DFT results

| crystal | space group | system | method | density of states within about 0.2 eV of the Fermi level [states/eV per atom] |
|---|---|---|---|---|
| AlAu | P2₁/m | under uniaxial strain of +1.5% in the [001] direction, other dimensions fixed | DFT-HSE06 | 0.206 |